formula; symmetry; case; theory; remark; result
Ge (germanium); Fd-3m; Ag interstitial at the perfect screw (0°) dislocation, Burgers vector 1/2⟨110⟩, line along ⟨110⟩, core structure: glide set, reconstructed with a double period, one defect per 16.1 Å of line; DFT (r2SCAN); "this method missed its lab check in Si; the clean core has a lower form, which was corrected for; the clean dislocation would itself be charged"; defect–dislocation interaction energy at defect charge q = +1, with attraction counted as positive 1.35 eV
Cr(CO)5⁻ + H2O dissociation channel of gas-phase Cr(CO)5(OH2)⁻ (a loose complex of fragments); -; -; ωB97M-V//ωB97X-D3(BJ); not checked against measurements; E_diss at 0 K 0.29 eV
OH-terminated amorphous HfO2 (6.7 OH nm⁻²); -; "Br atom (in Br3Si; bonded to Si; one of 3 alike) of reacted SiBr4 (split into Br3Si (on O) and Br (on Hf)), coverage = 0.84/nm2"; r2SCAN on r2SCAN+rVV10 geometries; "one small patch, and a learned potential made the glass; other products may be lower"; "ground-state q_Bader(Br) -0.67 e; Q_Bader of Br (final state, incl. core-hole charge) 0.07 e; change in adsorbate Bader electron population from the ground state to the core-hole state (overestimates electron transfer) 0.14; spread of initial-state Br 3d5/2 binding-energy shifts over like sites (maximum minus minimum) 0.17 eV"
acidic hydrolysis of GeF3-OSiH3 (model cluster for the oxide of SiGe) at its Ge–O bond using H3O⁺ in aqueous medium; -; associative pathway, 3 additional explicit waters, etchant concentration 1 mol/L; ωB97M-V/C-PCM//B3LYP-D4; "this method missed its lab check; the change with temperature is unreliable"; "log10(k_Eyring/s⁻¹) per bond at 80 °C with 1 mol/L etchant 2.7; log10(k_Eyring/s⁻¹) per bond at 160 °C with 1 mol/L etchant 2.5"
zinc-blende boron nitride; -; native B interstitial, charge 0, C2v symmetry, local vibrational mode: the highest of 3, mainly a stretch of N-B; RPBE at r2SCAN's lattice; -; harmonic vibrational frequency 1765 cm^-1
Ti3SiC2 (titanium silicon carbide); P63/mmc; Ga(i) migration; RPBE on r2SCAN geometries; not checked against measurements; "migration barrier within the (001) plane 0.30 eV; upper limit on the migration energy for diffusion in all three dimensions 8.49 eV; formation energy of the highest transition state for Ga migration, referenced to bulk Ga 1.44 eV"
Cu_6/m-WO3(001) (clean surface); -; minimum-energy piled-up or vertical arrangement; r2SCAN+rVV10; -; "minimum intra-cluster Cu-Cu bond length 2.24 Å; shortest adsorbate–O(surface) distance 1.86 Å; Bader net charge on the supported cluster (positive = electron-deficient) 1.70 e; Hirshfeld net spin population N↑ − N↓ of the cluster 0.0 μB; adhesion energy relative to the free cluster frozen in its supported geometry (positive = bound) 7.54 eV"
hexagonal gallium nitride; -; Pt interstitial defect, charge +3, spin 1/2, about C1 symmetry, nucleus: Ga with 4 N at 1.89 to 1.99 Å and 1 Ga at 2.73 Å, 3.94 Å from the atom with the most spin; hybrid DFT (HSE06); "this charge is never the stable one; the sign means little, as η is near 1"; "⁶⁹Ga quadrupole coupling constant -31.6 MHz; EFG asymmetry parameter η 0.92"
lateral Ta transport along the coincidence interface of the (111) face of Cu with the Si-terminated (111) face of 3C-SiC; -; lattices matched 13:9 by surface cells, in-plane rotation 13.9°, SiC lattice strained to fit by -1.4% and -1.4%; RPBE; "the same calculation in r2SCAN missed its lab check; an idealized interface"; "migration energy of the substitutional tantalum–copper vacancy complex along [-101] 1.96 eV; migration energy of the substitutional tantalum–copper vacancy complex along [1-21] 1.96 eV"
the reaction 5 Ti(CH3)Cl3(g) + 54 SiH2I2(g) → Ti5Si3(s) + 36 SiHI3(g) + 15 SiH3Cl(g) + 11 H2(g) + 5 CH4(g); -; -; optB88-vdW//rev-vdW-DF2; this method missed its lab check, putting depositions too far uphill; "electronic reaction energy ΔE_r -2.81 eV; thermodynamic driving force as ΔG of reaction at 200 °C, each gas at 1 bar -4.31 eV; thermodynamic driving force as ΔG of reaction at 300 °C, each gas at 1 bar -4.64 eV; thermodynamic driving force as ΔG of reaction at 400 °C, each gas at 1 bar -5.05 eV"
H-terminated 4H-SiC(0001) (one H per surface Si atom); -; "etch step (*C)SiH3 + H(g) → *C• + SiH4(g) (H• breaking the last Si-C back bond, from the Si side; once the site has reacted with 2 H2), simulation cell of 0.98 nm²"; RPBE//r2SCAN+rVV10; "r2SCAN+rVV10 missed its lab check on barriers; a lower path may exist; may include the relief of strain in an etched pit; on the hexagonally stacked one of this polytype's two terraces; semilocal DFT tends to lower or remove radicals' barriers"; ΔE‡_rev (adsorbed products → TS) 2.76 eV
SiCl4* scission to SiCl3* + Cl* on Si-terminated TaSi2 (10-12) precovered by 7.9 Cl nm⁻²; -; in-plane cell area 1.53 nm²; harmonic transition-state theory on RPBE//rev-vdW-DF2; "the layer has a lower arrangement that the search missed; the barrier may be too high, as the path starts above the reactants' lowest state; the surface itself rearranges; counts from the reactant's rearranged layer; the top may be too high, as its layer is in a higher form than the reactant's; may include a further rebuilding of the surface; DFT didn't follow the whole path; may be too fast, as any rise to the separated fragments isn't counted"; log10 of the reactive sticking coefficient at 300 °C, neglecting site blocking by the layer -34.4